DFT results

NaLi2CeSb2 in P-3m1, trigonal by r2SCAN => volume 24.3 Å^3/atom